{"formula": "non-crystalline HfO2 with 6.7 surface OH groups per square nanometer", "case": "reaction O-[C6H11]* + Ru(EtCp)2 → O-Ru(EtCp)* + [C6H11]EtCp (Ru(EtCp)2 = bis(ethylcyclopentadienyl)ruthenium) at a full inhibitor layer of 3-hexyne (bound by hexyne + H* → C6H11*; 2.5 per nm²), less one molecule per cell,, 1.19 nm² surface unit cell, gas-phase pressure of 10 Pa", "xc": "transition-state theory on HSE06-D3(BJ)//r2SCAN+rVV10", "remark": "not checked against measurements; crowded by its periodic images; one patch of a glass that a learned potential made; with estimated vibrations", "log10(net TOF / s⁻¹) at 150 °C, without competing reactions": -34.6, "log10(net TOF / s⁻¹) at 250 °C, without competing reactions": -28.4, "log10(net TOF / s⁻¹) at 350 °C, without competing reactions": -24.1}
{"formula": "β-Si3N4(0001) surface with OH and NH densities of 6.0 and 6.0 nm⁻², respectively", "case": "reaction O-H* + MoCp2H2 → O-MoH(C5H5)2* + H2 (MoCp2H2 = bis(cyclopentadienyl)dihydridomolybdenum), 1.50 nm² surface unit cell, gas-phase pressure of 10 Pa", "xc": "transition-state theory on ωB97M-V//r2SCAN+rVV10", "remark": "r2SCAN+rVV10 missed its lab check on sticking probabilities; the slab has a lower form; with estimated vibrations", "log10(net TOF / s⁻¹) at 150 °C, without competing reactions": -11.4, "log10(net TOF / s⁻¹) at 250 °C, without competing reactions": -9.3, "log10(net TOF / s⁻¹) at 350 °C, without competing reactions": -7.8, "log10(net TOF / s⁻¹) at 450 °C, without competing reactions": -6.7}
{"formula": "non-crystalline SiO2 with 4.1 surface OH groups per square nanometer", "case": "reaction O-[C4H12NSi]* + HfI4 → O-HfI3* + [C4H12NSi]I at a full inhibitor layer of bis(dimethylamino)dimethylsilane (bound by SiMe2(NMe2)2 + H* → SiC4H12N* + C2H7N; 2.1 per nm²), less one molecule per cell,, 1.45 nm² surface unit cell, gas-phase pressure of 10 Pa", "xc": "transition-state theory on r2SCAN+rVV10", "remark": "not checked against measurements; one patch of a glass that a learned potential made; the reference layer relaxed to a lower form; the slab has a lower form; with estimated vibrations", "log10(net TOF / s⁻¹) at 150 °C, without competing reactions": -12.2, "log10(net TOF / s⁻¹) at 250 °C, without competing reactions": -10.2, "log10(net TOF / s⁻¹) at 350 °C, without competing reactions": -8.8}
{"formula": "bare Cu(111)", "case": "reaction Ru(EtCp)2 → C14H17Ru* + H* (by C-H scission; Ru(EtCp)2 = bis(ethylcyclopentadienyl)ruthenium) at a full inhibitor layer of 1,3-dimethylimidazol-2-ylidene (bound by IMe → C5H7N2* + ½ H2; 3.4 per nm²), 1.48 nm² cell, gas at 10 Pa", "xc": "transition-state theory on rev-vdW-DF2//r2SCAN+rVV10", "remark": "not checked against measurements; an unconfirmed saddle; assumes that the H is carried off; the inhibitors move aside, over an unknown barrier; with estimated vibrations", "log10(net TOF / s⁻¹) at 150 °C, without competing reactions": -23.0, "log10(net TOF / s⁻¹) at 250 °C, without competing reactions": -18.7, "log10(net TOF / s⁻¹) at 350 °C, without competing reactions": -15.8}
{"formula": "clean W(110) surface", "case": "reaction Hf(NMe2)4 → Hf(NMe2)3* + NMe2* (Hf(NMe2)4 = tetrakis(dimethylamido)hafnium) at a full inhibitor layer of C6H6 (bound by C6H6 → C6H5* + ½ H2; 2.7 per nm²), 1.48 nm² surface unit cell, gas-phase pressure of 10 Pa", "xc": "transition-state theory on optB88-vdW//r2SCAN+rVV10", "remark": "not checked against measurements; from a constrained structure, not a true saddle; the final products' energy is unknown; the inhibitors move aside, over an unknown barrier; with estimated vibrations", "log10(net TOF / s⁻¹) at 150 °C, without competing reactions": -29.9, "log10(net TOF / s⁻¹) at 250 °C, without competing reactions": -25.5, "log10(net TOF / s⁻¹) at 350 °C, without competing reactions": -22.5}
{"formula": "bare Mo(110)", "case": "reaction MoOCl4 → MoOCl3* + Cl* at a full inhibitor layer of aniline (bound by aniline → C6H6N* + ½ H2; 2.6 per nm²), less one molecule per cell,, 1.54 nm² cell, gas at 10 Pa", "xc": "transition-state theory on optB88-vdW//r2SCAN+rVV10", "remark": "not checked against measurements; its electronic state is in doubt; the product can fall back, so it assumes a further step that takes 1 s; with estimated vibrations", "log10(net TOF / s⁻¹) at 250 °C, without competing reactions": 2.6, "log10(net TOF / s⁻¹) at 400 °C, without competing reactions": 2.1, "log10(net TOF / s⁻¹) at 550 °C, without competing reactions": 1.7}
{"formula": "clean Ru(0001) surface", "case": "reaction [C6H17N2Si]* + Ti(NMe2)4 → NMe2* + [C6H17N2Si]Ti(NMe2)3* (Ti(NMe2)4 = tetrakis(dimethylamido)titanium) at a full inhibitor layer of bis(dimethylamino)dimethylsilane (bound by SiMe2(NMe2)2 → SiC6H17N2* + ½ H2; 1.9 per nm²), 1.57 nm² surface unit cell, gas-phase pressure of 10 Pa", "xc": "transition-state theory on rev-vdW-DF2//r2SCAN+rVV10", "remark": "not checked against measurements; from a constrained structure, not a true saddle; the final products' energy is unknown; with estimated vibrations", "log10(net TOF / s⁻¹) at 150 °C, without competing reactions": -37.4, "log10(net TOF / s⁻¹) at 250 °C, without competing reactions": -31.6, "log10(net TOF / s⁻¹) at 350 °C, without competing reactions": -27.6}
{"formula": "Cu2O(100) slab with 5.6 bridge-bonded OH per nm² (native Cu oxide model)", "case": "reaction Hf(NMe2)4 → Hf(NMe2)3* + NMe2* (Hf(NMe2)4 = tetrakis(dimethylamido)hafnium) at a full inhibitor layer of acetylacetone (enol) (bound by Hacac + OH* → C5H7O2* + H2O; 2.8 per nm²), 1.43 nm² surface unit cell, gas-phase pressure of 10 Pa", "xc": "transition-state theory on HSE06-D3(BJ)//r2SCAN+rVV10", "remark": "not checked against measurements; a higher saddle may lie on the way; an unconfirmed saddle; in the adsorbed product the ligand only bridges to the surface; the product can fall back, so it assumes a further step that takes 1 s; with estimated vibrations", "log10(net TOF / s⁻¹) at 150 °C, without competing reactions": -48.2, "log10(net TOF / s⁻¹) at 250 °C, without competing reactions": -42.6, "log10(net TOF / s⁻¹) at 350 °C, without competing reactions": -38.7}
{"formula": "bare TiN(100)", "case": "reaction Ru(EtCp)(dmpd) → Ru(EtCp)* + dmpd* (Ru(EtCp)(dmpd) = (2,4-dimethylpentadienyl)(ethylcyclopentadienyl)ruthenium) at a full inhibitor layer of ethanol (bound by EtOH → C2H5O* + ½ H2; 6.7 per nm²), 1.78 nm² cell, gas at 10 Pa", "xc": "transition-state theory on r2SCAN+rVV10", "remark": "not checked against measurements; a surface atom is drawn up, over an unknown barrier; from a constrained structure, not a true saddle; the final products' energy is unknown; with estimated vibrations", "log10(net TOF / s⁻¹) at 150 °C, without competing reactions": -80.7, "log10(net TOF / s⁻¹) at 250 °C, without competing reactions": -65.6, "log10(net TOF / s⁻¹) at 350 °C, without competing reactions": -55.3}
{"formula": "non-crystalline Al2O3 with 7.2 surface OH groups per square nanometer", "case": "reaction C4H7O2* + H* → nPrCOOH at a full inhibitor layer of butanoic acid (bound by nPrCOOH + OH* → C4H7O2* + H2O; 4.5 per nm²), A = 1.11 nm² per cell", "xc": "transition-state theory on rev-vdW-DF2//r2SCAN+rVV10", "remark": "r2SCAN+rVV10 missed its lab check on layers' densities and losses; one patch of a glass that a learned potential made; other bonds change too; the loss may only thin the layer; the slab has a lower form", "log10(net TOF / s⁻¹) at 150 °C, without competing reactions": -7.5, "log10(net TOF / s⁻¹) at 250 °C, without competing reactions": -2.3, "log10(net TOF / s⁻¹) at 350 °C, without competing reactions": 1.2, "log10(net TOF / s⁻¹) at 450 °C, without competing reactions": 3.6}